First-principles data

Compound & System & Theory & Remark & Ground-state q$_{Bader}$(Hf) [e] & net Bader charge of the core-ionized hafnium atom, core-hole charge included [e] \\
\hline
a-HfO$_{2}$ with OH coverage of 6.7 nm⁻² & surface Hf atom (bonded to 6 O, and to N of the adsorbate; 3.2 Å below the adsorbate-free surface's top heavy atom) beside intact adsorbed BuNH2, surface coverage 0.84 nm⁻² & r2SCAN on r2SCAN+rVV10 geometries & one small patch, and a learned potential made the glass & 2.62 & 2.76 \\